Simulation summary

Within r²SCAN, a Ga atom (bonded to 4 O; to 5 O without the defect; 3.33 Å from the defect) at interstitial H (charge -1; as a hydroxyl; nearest metals Zn at 2.5 Å, Zn at 2.6 Å, Zn at 2.7 Å, Zn at 2.8 Å and Zn at 2.9 Å) in amorphous oxide of Ga and Zn in the atomic ratio 1:5 (remark: not checked against measurements; a learned potential made the glass; metals trap two of the electrons, and in HSE06 such forms are almost never as stable as charge +1; includes a lasting rearrangement of the glass; without the cell's charged background, about 0.2 eV higher per unit of positive charge; with the core hole its sign may differ) is found to have an initial-state gallium 1s core-electron binding energy minus its mean value in the film without defects of 0.61 eV and a Ga 1s binding energy shift without final-state effects, relative to the same atom in the absence of the defect of 0.53 eV.